First-principles data

[MACE-MPA-0 (machine-learned potential)] Zn (space group Fm-3m): energy relative to hcp = 16.80 meV per atom
[LDA (VWN)] Ru (space group Im-3m) (remark: doubtful: it includes the strain energy of another functional's geometry): energy relative to hcp = 687.1 meV per atom